HSE predicts that monoclinic NiZn2F6 in C2/m, monoclinic has a calculated smallest direct gap of 5.95 eV. HSE predicts that rhombohedral Ta3UCs2O12 in R-3m, rhombohedral has a calculated smallest direct gap of 0.29 eV. HSE gives triclinic BaGaB4O8(OH)·H2O in P-1, triclinic a calculated smallest direct gap of 6.84 eV and a calculated band gap including spin-orbit coupling of 6.84 eV. HSE gives monoclinic Ti2MnNiLi2O8 in C2/m, monoclinic a calculated smallest direct gap of 2.79 eV. HSE predicts that orthorhombic MoRb2I5Br in Fmm2, orthorhombic has a calculated smallest direct gap of 0.17 eV. HSE gives Tl3DyBi2S6 in C2/m (remark: 4f levels left out) a calculated smallest direct gap of 1.95 eV. HSE predicts that tetragonal SnZn2S4 in I-42m, tetragonal has a calculated smallest direct gap of 2.82 eV, a calculated band gap including spin-orbit coupling of 2.81 eV and a calculated spin-orbit-corrected direct band-gap energy of 2.81 eV. HSE gives trigonal HgNa2Rb3F9 in P-3m1, trigonal a calculated smallest direct gap of 0.53 eV.